crystal, symmetry, theory, log moment slope with log volume, hydrostatic bulk modulus [GPa]
Co3MnScZr, #160, r²SCAN, 1.55, 130